Computed values

With ωB97M-V/C-PCM//B3LYP-D4, we obtain for the reaction in water in which H$_2$O$_2$, acting with HCl, oxidizes the Ge–Si bond of GeH$_2$(SiH$_3$)-SiH$_3$ (a molecular model of SiGe) (concerted oxidation pathway, 3 extra explicit waters, 1 mol L⁻¹ pre-associated etchant) (remark: this method missed its lab check; the change with temperature is unreliable; ωB97M-V's barriers for Ge and SiGe are far above those from measured etch rates) a log10 of the Eyring rate constant per bond (s⁻¹) at 80 °C and 1 M preassociated etchant of -9.1.
With ωB97M-V/C-PCM//B3LYP-D4, we obtain for AcOOH-mediated oxidation of the silicon model compound SiF$_3$–SiH$_2$SiH$_3$ at its Si–Si bond in water (1 M etchant, +3 explicit H2O, multi-step oxidation) (remark: this method missed its lab check; the change with temperature is unreliable) a per-bond log10 TST rate (rate in s⁻¹) for 1 M etchant at T = 80 °C of 2.0.
With ωB97M-V/C-PCM//B3LYP-D4, we obtain for the aqueous cleavage of the Ge-H bond of Ge(GeH3)3-H (a cluster model of germanium) by HF2⁻ with NH4⁺ (3 further explicit waters, etchant at 1 mol/L, its parts already together, direct path with no adduct) (remark: this method missed its lab check; the change with temperature is unreliable; ωB97M-V's barriers for Ge and SiGe are far above those from measured etch rates) a log10 of the Eyring rate constant per bond (s⁻¹) at 80 °C and 1 M preassociated etchant of -10.3.
Calculations on aqueous-phase rupture of the Sn–N linkage in Sn(OH)$_3$-NHSn(OH)$_3$, a molecular model of surface-oxidised tin nitride, by water alone (pure-water hydrolysis, 3 explicit water molecules added) with r²SCAN-D4/SMD//B3LYP-D4 (remark: this method missed its lab check; the change with temperature is unreliable; the metal has fewer neighbors than in many solids, so may react far more easily than its film; the metal may hold too few waters; ωB97M-V's barriers on metals are below measured ones; forms with a further bridge, which can be much lower, were left out) yield a log10(k$_{Eyring}$/s⁻¹) per bond at 80 °C in pure water of 2.1 and a log10(k$_{Eyring}$/s⁻¹) per bond at 160 °C in pure water of 3.9.